DFT results

Q: What does r2SCAN meta-GGA give for the Ge_{As} defect in cubic GaAs (q = -1) (remark: such values missed their lab check; one k-point can split like atoms by about 0.3 eV)?
A: The As 3d ΔBE (initial state, defective minus perfect crystal, 11-atom average at 4.0 Å from the defect center) is -0.27 eV.

Task: estimate the r2SCAN meta-GGA result for the Sn_{In} defect in CuAu-I ordered In0.5Ga0.5As (P-4m2, no. 115) (net charge +1 e, In/Ga ordering on alternate (001) planes, unlike the near-random real alloy) (remark: such values missed their lab check; one k-point can split like atoms by about 0.3 eV).
Answer: As 3d ΔBE (initial state, defective minus perfect crystal, 4-atom average at 2.6 Å from the defect center) 0.55 eV